Computed values

crystal & space group & functional & remark & result \\
\hline
Zn3SSeTe & P3m1, trigonal & DFT (PBE) & - & E$_f$ -0.6 eV/atom \\
Zr2TiSiO8 & Cmm2 & rigid-ion Morse (force field) & without LO-TO splitting & ω$_{max}$(Γ) 987 cm^-1 \\